* NaYMo2O8 (space group I-4): r²SCAN magnetic moment per atom 0.00 Bohr magnetons per atom